Computed values

(100) orthorhombic RhPt5 surface (space group Cmmm), 9.7 Å film
functional: HSE12
work function φ: 5.69 eV

CaPtAl2 (space group R3m), (11-20) surface, 10.8 Å film
functional: HSE06
computed E_gap: 0.00 eV